Compound, Symmetry, Functional, DOS at EF [per eV per atom]
Ba₂Ir₃AuSn₄ intermetallic, No. 115, r2SCAN, 0.66
Sc₄PdPt₂Au intermetallic, No. 166, r2SCAN, 0.55